DFT results

Compound & Space group & Case & Method & Remark & Result \\
\hline
monoclinic Se4 Sn3 & C2/m & - & rVV10 & - & lattice parameter a 7.183 Å; lattice parameter b 4.164 Å; lattice parameter c 13.37 Å; theoretical density 5.699 g cm⁻³; avg. NN distance r$_{NN}$ 2.871 Å; average distance between Sn and its 6 nearest neighbours 2.964 Å \\
monoclinic Bi1 Ir4 O12 Y1 & C2/m & - & PBEsol & doubtful & bulk modulus B$_{0}$ 145 GPa \\
tetragonal Au2 Br1 Cs3(110) slab & P4/mmm & 11.9 Å thin film & LDA & doubtful: it includes the strain energy of another functional's geometry & surface energy 0.2 J/m^2 \\
tetragonal Al1 Fe1 Ge1(001) slab & P4/nmm & 5.5 Å thin film & r2SCAN+rVV10 & - & DOS within ~0.2 eV of E$_{F}$ 0.738 states/eV per atom \\
hexagonal Pd6 Si4 Sr1 & P$\bar{6}$m2 & $\mathrm{O_{i}}$[0] center, 33-atom host supercell, chemical potentials taken from the elemental phases & r2SCAN & - & formation enthalpy -2.1 eV \\
monoclinic Sc1 Te3 Y1(010) slab & P2$_{1}$/m & 8.4 Å thin film & HISS+SOC & - & computed band gap E$_{g}$ 1.8 eV \\
tetragonal Al4 La1 Nb2 & I4/mmm & - & PBEsol & - & DOS within ~0.4 eV of E$_{F}$ 0.700 states/eV per atom \\
Bi6O8ICl & I4/mmm & - & MACE-MPA-0 (machine-learned potential) & - & bulk modulus B$_{0}$ 68 GPa \\